Within r2SCAN, an O atom (bonded to 2 In and 1 Zn; 2.48 Å from the defect) at an O vacancy holding two H (charge +2; as one H on metal and a hydroxyl; the missing O was bonded to 2 In and 1 Ga; nearest metals Ga at 1.8 Å, In at 2.1 Å, In at 3.0 Å, Ga at 3.7 Å and Ga at 3.7 Å) in amorphous InGaZnO₄ (a-InGaZnO₄) (remark: such values missed their lab check; a learned potential made the glass) is found to have a quadrupole coupling C_Q of ¹⁷O of 3.91 MHz and a field-gradient asymmetry η of 0.30.
Within ωB97M-V//ωB97X-D3(BJ), the gas-phase unimolecular decomposition of the AlF(OH)₂ cation to Al(OH)₂ + F⁺ (remark: not checked against measurements) is found to have a dissociation energy at 0 K of 12.80 eV.
Within r²SCAN+rVV10, GaN:Sb (4.17 cat%), layered hexagonal structure with the layers fixed flat (stress-free, one quasi-random Ga46Sb2N48 cell) (remark: not checked against measurements) is found to have an energy relative to the wurtzite phase of 487.1 meV per formula unit.
The etch step (*C)3SiH + I(g) → (*C)3Si• + HI(g) (I• taking H) on H-covered 4H-SiC(0001) with one adatom bound to each topmost Si (0.98 nm² cell) was studied in HSE06-D3(BJ)//r²SCAN+rVV10 (remark: this method missed its lab check on barriers; no saddle was found; on the hexagonally stacked one of this polytype's two terraces; semilocal DFT tends to lower or remove radicals' barriers), where its activation barrier (from the adsorbed state) equals 1.06 eV.